r2SCAN predicts that TaTi₂P [Cmcm] has a formation energy of -0.9 eV/atom.
r2SCAN gives ordered PtSe₀.₇₅S₀.₂₅ [Pm-3m] a formation energy of 0.0 eV/atom.
AM05 predicts that Ni₂Sc₂Si [C2/c] (remark: doubtful: it includes the strain energy of another functional's geometry) has a formation energy of -0.7 eV/atom.
rev-vdW-DF2 gives ordered GaTe₀.₃₇₅Se₀.₆₂₅ [P3m1] a formation energy of -0.4 eV/atom.
PET-OMat-S (machine-learned potential) predicts that Al₃ZnLi₂Ni₃Sc₃ [Imm2] has a formation energy of -0.5 eV/atom.
BEEF-vdW predicts that CoHfSi₃ [Cmmm] (remark: doubtful: it includes the strain energy of another functional's geometry) has a formation energy of -0.5 eV/atom.
r2SCAN predicts that Mn₅RbS₈ [C2/m] (remark: doubtful: it includes the strain energy of another functional's geometry) has a formation energy of -0.8 eV/atom.
LDA gives Ca₄GeTe₃S₂ [P1] a formation energy of -1.5 eV/atom.
LDA predicts that WSrBa₂O₆ [C2/m] (remark: doubtful: it includes the strain energy of another functional's geometry) has a formation energy of -3.1 eV/atom.
r2SCAN gives Cu₂₁SiGe₂ [Immm] a formation energy of 0.0 eV/atom.
LDA gives Pt₈Cr₂V [Immm] (remark: doubtful: it includes the strain energy of another functional's geometry) a formation energy of -0.2 eV/atom.
PBEsol gives InRh₃ [P6₃/mmc] a formation energy of -0.1 eV/atom.
BEEF-vdW gives Mg2Pd3AuZn10 [Cm] (remark: doubtful: it includes the strain energy of another functional's geometry) a formation energy of -0.3 eV/atom.
PET-OMAD-S (machine-learned potential) predicts that PdTa₅ [P4/mmm] has a formation energy of -0.1 eV/atom.
MACE-MPA-0 (machine-learned potential) gives Mn₅Ge [Cmmm] (remark: doubtful: it relaxed to a cell whose proportions differ from the given one's by over 8%) a formation energy of -0.1 eV/atom.
PET-MAD-S 1.6 (machine-learned potential) gives ordered Hf₀.₇₅Zr₀.₂₅STe [Pm] (remark: doubtful: it includes the strain energy of another functional's geometry) a formation energy of -1.4 eV/atom.